Relaxed structures from a DFT study of these cases:
- a bilayer of α-In2Se3-type In2S3 (fourfold side up) on α-In2Se3-type In2S3 (fourfold side down) in AbBcA BaCcB stacking; at -4% biaxial strain, sites lettered from the bottom, anions in capitals
- a bilayer of α-In2Se3-type In2S3 (fourfold side up) on α-In2Se3-type In2S3 (fourfold side down) midway between AbBcA BaCcB and AbBcA CbAaC stacking; at -4% biaxial strain, sites lettered from the bottom, anions in capitals
- a bilayer of α-In2Se3-type In2S3 (fourfold side up) on α-In2Se3-type In2S3 (fourfold side down) in AbBcA AcBbA stacking; at -4% biaxial strain, sites lettered from the bottom, anions in capitals
- a bilayer of α-In2Se3-type In2S3 (fourfold side up) on α-In2Se3-type In2S3 (fourfold side down) sliding from AbBcA BaCcB to AbBcA CbAaC stacking; at -4% biaxial strain, sites lettered from the bottom, anions in capitals
- a bilayer of α-In2Se3-type In2S3 (fourfold side up) on α-In2Se3-type In2S3 (fourfold side down) with its upper layer shifted 5/12 of the cell's long diagonal from AbBcA AcBbA stacking; at -4% biaxial strain, sites lettered from the bottom, anions in capitals

They can include metastable forms, forms that only their symmetry keeps from distorting, and reference structures, such as a clean host or a free molecule. Many lattices were held, and may come from another functional.

A free-standing sheet (4 In and 6 S atoms), relaxed in r2SCAN+rVV10:
10
Lattice="3.2155 -1.8565 0 3.2155 1.8565 0 0 0 31" pbc="T T F"
S 0 0 7.067
In 2.144 0 8.307
S 2.144 0 10.684
In 4.287 0 12.357
S 0 0 13.639
S 0 0 17.361
In 4.287 0 18.643
S 2.144 0 20.316
In 2.144 0 22.693
S 0 0 23.933

A free-standing sheet (4 In and 6 S atoms), relaxed in r2SCAN+rVV10 with the layers' lateral shift held:
10
Lattice="3.2155 -1.8565 0 3.2155 1.8565 0 0 0 31" pbc="T T F"
S 0.05 0 7.464
In 2.197 0 8.704
S 2.12 0 11.08
In 4.248 0 12.753
S 6.391 0 14.033
S 1.997 0 17.105
In 6.3 0 18.375
S 3.856 0 20.194
In 1.959 0 22.011
S 6.253 0 23.281

A free-standing sheet (4 In and 6 S atoms), relaxed in r2SCAN+rVV10:
10
Lattice="3.2155 -1.8565 0 3.2155 1.8565 0 0 0 31" pbc="T T F"
S 0 0 7.403
In 2.144 0 8.644
S 2.144 0 11.021
In 4.287 0 12.694
S 0 0 13.974
S 2.144 0 17.026
In 0 0 18.306
S 4.287 0 19.979
In 4.287 0 22.356
S 2.144 0 23.597

A free-standing sheet (4 In and 6 S atoms), relaxed in r2SCAN+rVV10 with the layers' lateral shift held:
10
Lattice="3.2155 -1.8565 0 3.2155 1.8565 0 0 0 31" pbc="T T F"
S 6.321 0 7.382
In 2.027 0 8.623
S 2.198 0 10.994
In 4.373 0 12.669
S 0.087 0 13.949
S 2.624 0 17.05
In 0.48 0 18.331
S 4.789 0 20.004
In 4.898 0 22.379
S 2.75 0 23.62

A free-standing sheet (4 In and 6 S atoms), relaxed in r2SCAN+rVV10 with the layers' lateral shift held:
10
Lattice="3.2155 -1.8565 0 3.2155 1.8565 0 0 0 31" pbc="T T F"
S 6.426 0 7.342
In 2.138 0 8.583
S 2.145 0 10.959
In 4.291 0 12.632
S 0.006 0 13.913
S 3.221 0 17.087
In 1.075 0 18.368
S 5.361 0 20.041
In 5.354 0 22.417
S 3.21 0 23.658

A free-standing sheet (4 In and 6 S atoms), relaxed in rev-vdW-DF2:
10
Lattice="3.2345 -1.8674 0 3.2345 1.8674 0 0 0 31" pbc="T T F"
S 0 0 7.05
In 2.156 0 8.308
S 2.156 0 10.707
In 4.313 0 12.378
S 0 0 13.678
S 0 0 17.322
In 4.313 0 18.622
S 2.156 0 20.293
In 2.156 0 22.692
S 0 0 23.95

A free-standing sheet (4 In and 6 S atoms), relaxed in rev-vdW-DF2 with the layers' lateral shift held:
10
Lattice="3.2345 -1.8674 0 3.2345 1.8674 0 0 0 31" pbc="T T F"
S 0.052 0 7.448
In 2.212 0 8.707
S 2.132 0 11.104
In 4.272 0 12.775
S 6.427 0 14.075
S 2.016 0 17.06
In 6.348 0 18.349
S 3.852 0 20.179
In 1.973 0 22.009
S 6.296 0 23.294

A free-standing sheet (4 In and 6 S atoms), relaxed in rev-vdW-DF2:
10
Lattice="3.2345 -1.8674 0 3.2345 1.8674 0 0 0 31" pbc="T T F"
S 0 0 7.39
In 2.156 0 8.648
S 2.156 0 11.047
In 4.313 0 12.718
S 0 0 14.017
S 2.156 0 16.982
In 0 0 18.282
S 4.313 0 19.952
In 4.313 0 22.352
S 2.156 0 23.61

A free-standing sheet (4 In and 6 S atoms), relaxed in rev-vdW-DF2 with the layers' lateral shift held:
10
Lattice="3.2345 -1.8674 0 3.2345 1.8674 0 0 0 31" pbc="T T F"
S 6.361 0 7.37
In 2.042 0 8.628
S 2.208 0 11.022
In 4.397 0 12.694
S 0.086 0 13.993
S 2.642 0 17.006
In 0.486 0 18.306
S 4.821 0 19.976
In 4.923 0 22.374
S 2.762 0 23.632

A free-standing sheet (4 In and 6 S atoms), relaxed in rev-vdW-DF2 with the layers' lateral shift held:
10
Lattice="3.2345 -1.8674 0 3.2345 1.8674 0 0 0 31" pbc="T T F"
S 6.445 0 7.329
In 2.13 0 8.587
S 2.167 0 10.986
In 4.332 0 12.657
S 0.02 0 13.957
S 3.255 0 17.043
In 1.097 0 18.343
S 5.402 0 20.014
In 5.365 0 22.413
S 3.21 0 23.671

A free-standing sheet (4 In and 6 S atoms), relaxed in optB86b-vdW:
10
Lattice="3.2276 -1.8635 0 3.2276 1.8635 0 0 0 31" pbc="T T F"
S 0 0 7.047
In 2.152 0 8.309
S 2.152 0 10.706
In 4.303 0 12.377
S 0 0 13.68
S 0 0 17.32
In 4.303 0 18.623
S 2.152 0 20.294
In 2.152 0 22.691
S 0 0 23.953

A free-standing sheet (4 In and 6 S atoms), relaxed in optB86b-vdW with the layers' lateral shift held:
10
Lattice="3.2276 -1.8635 0 3.2276 1.8635 0 0 0 31" pbc="T T F"
S 0.053 0 7.441
In 2.208 0 8.703
S 2.127 0 11.099
In 4.262 0 12.77
S 6.412 0 14.072
S 2.008 0 17.066
In 6.328 0 18.358
S 3.86 0 20.184
In 1.967 0 22.009
S 6.279 0 23.298

A free-standing sheet (4 In and 6 S atoms), relaxed in optB86b-vdW:
10
Lattice="3.2276 -1.8635 0 3.2276 1.8635 0 0 0 31" pbc="T T F"
S 0 0 7.38
In 2.152 0 8.642
S 2.152 0 11.039
In 4.303 0 12.711
S 0 0 14.012
S 2.152 0 16.987
In 0 0 18.29
S 4.303 0 19.961
In 4.303 0 22.358
S 2.152 0 23.62

A free-standing sheet (4 In and 6 S atoms), relaxed in optB86b-vdW with the layers' lateral shift held:
10
Lattice="3.2276 -1.8635 0 3.2276 1.8635 0 0 0 31" pbc="T T F"
S 5.2 0 7.763
In 0.889 0 9.051
S 2.79 0 10.875
In 5.25 0 12.699
S 0.933 0 13.992
S 3.603 0 17.008
In 1.469 0 18.301
S 5.48 0 20.122
In 3.596 0 21.95
S 1.453 0 23.239

A free-standing sheet (4 In and 6 S atoms), relaxed in optB86b-vdW with the layers' lateral shift held:
10
Lattice="3.2276 -1.8635 0 3.2276 1.8635 0 0 0 31" pbc="T T F"
S 6.431 0 7.323
In 2.126 0 8.585
S 2.163 0 10.982
In 4.322 0 12.654
S 0.02 0 13.956
S 3.247 0 17.044
In 1.094 0 18.346
S 5.39 0 20.018
In 5.354 0 22.415
S 3.204 0 23.677

A free-standing sheet (4 In and 6 S atoms), relaxed in LDA:
10
Lattice="3.1796 -1.8357 0 3.1796 1.8357 0 0 0 31" pbc="T T F"
S 0 0 7.164
In 2.12 0 8.409
S 2.12 0 10.775
In 4.239 0 12.414
S 0 0 13.703
S 0 0 17.297
In 4.239 0 18.586
S 2.12 0 20.225
In 2.12 0 22.591
S 0 0 23.836

A free-standing sheet (4 In and 6 S atoms), relaxed in LDA with the layers' lateral shift held:
10
Lattice="3.1796 -1.8357 0 3.1796 1.8357 0 0 0 31" pbc="T T F"
S 0.064 0 7.595
In 2.187 0 8.841
S 2.091 0 11.205
In 4.19 0 12.844
S 6.307 0 14.133
S 1.878 0 17.012
In 6.123 0 18.288
S 4.228 0 20.074
In 1.827 0 21.866
S 6.082 0 23.141

A free-standing sheet (4 In and 6 S atoms), relaxed in LDA:
10
Lattice="3.1796 -1.8357 0 3.1796 1.8357 0 0 0 31" pbc="T T F"
S 0 0 7.537
In 2.12 0 8.783
S 2.12 0 11.148
In 4.239 0 12.786
S 0 0 14.076
S 2.12 0 16.923
In 0 0 18.214
S 4.239 0 19.851
In 4.239 0 22.218
S 2.12 0 23.463

A free-standing sheet (4 In and 6 S atoms), relaxed in LDA with the layers' lateral shift held:
10
Lattice="3.1796 -1.8357 0 3.1796 1.8357 0 0 0 31" pbc="T T F"
S 6.256 0 7.514
In 2.011 0 8.759
S 2.17 0 11.121
In 4.319 0 12.76
S 0.081 0 14.05
S 2.608 0 16.949
In 0.489 0 18.239
S 4.745 0 19.877
In 4.824 0 22.243
S 2.702 0 23.488

A free-standing sheet (4 In and 6 S atoms), relaxed in LDA with the layers' lateral shift held:
10
Lattice="3.1796 -1.8357 0 3.1796 1.8357 0 0 0 31" pbc="T T F"
S 6.352 0 7.472
In 2.112 0 8.717
S 2.122 0 11.084
In 4.244 0 12.722
S 0.008 0 14.011
S 3.187 0 16.989
In 1.065 0 18.278
S 5.302 0 19.916
In 5.292 0 22.283
S 3.172 0 23.528

A free-standing sheet (4 In and 6 S atoms), relaxed in r2SCAN+rVV10 with the layers' lateral shift held:
10
Lattice="3.2155 -1.8565 0 3.2155 1.8565 0 0 0 31" pbc="T T F"
S 3.222 1.72 7.327
In 2.15 -0.145 8.568
S 2.138 0.065 10.936
In 4.283 0.109 12.612
S 3.213 -1.748 13.893
S 3.213 0.355 17.107
In 1.067 0.355 18.388
S 5.354 0.399 20.064
In 5.365 0.61 22.432
S 3.222 0.601 23.673
